DFT results

Compound  Space group  System  Theory  Remark  Result
Fe6PtNi  P4/mmm  neutral Ni-on-Pt antisite, 32-atom cell, from the pure elements  r2SCAN meta-GGA  doubtful: it includes the strain energy of another functional's geometry  defect formation energy 0.39 eV
CsBiF6  -  (11-20) film, about 8 Å thick  HSE06@PBE  -  calculated lowest direct band-gap energy E_dir 5.584 eV
CdInGaO4  Imma  N substituting for O (next to 1 Cd, 1 Ga and 2 In), 1 in 16  SevenNet-l3i5 (machine-learned potential)  -  energy of substitution 4.48 eV
Hf2Se3S  Cm  -  PET-MAD-S 1.6+D3(BJ) (machine-learned potential)  -  Hill shear modulus 22.24 GPa; VRH-averaged elastic modulus E 54.48 GPa; highest zone-center phonon frequency of the computed cell 291.8 1/cm; mixing energy relative to HfS2 and HfSe2 in the P-3m1 structure 2.861 meV/atom
LaY2Al3O9  P-3m1  -  WC  doubtful: it includes the strain energy of another functional's geometry  formation energy per atom -3.40 eV atom⁻¹
TiTaO4 (110)  I41md  9.5 Å thin film  DFT (PBE)  -  ionization potential 4.38 eV
ZnPt  -  slab cut parallel to the (001) plane, with a thickness of about 7 Å  r2SCAN meta-GGA  doubtful  average DOS within approximately ±0.2 eV of the Fermi level 0.343 states/eV per atom
cotunnite-type calcium hydride (010)  Pnma  7.1 Å thin film  HSE06@PBE  -  calculated lowest direct band-gap energy E_dir 4.323 eV
FeBr2  -  Cu substituting for Fe in a sheet, 25% Cu  DFT (PBEsol)  -  vacuum work function 5.41 eV
Ga3AlN4  Cm  -  DFT (PBE)  -  min. internuclear distance 1.910 angstrom
Ge3Si3N8  Imm2  Al incorporated on the Si sublattice (AlSi) (6-fold site), substitution level 1/6  DFT (PBE)  -  net spin magnetic moment per cell 0.909 μB; maximum spin magnetic moment on a single atom 0.068 μB
NaCuCl2  P3m1  (11-20) surface, 4.1 Å film  DFT (PBE)  -  mean distance to the closest neighbouring atom 2.343 angstrom; slab thickness between the outermost nuclei 2.389 angstrom; min. internuclear distance 2.247 angstrom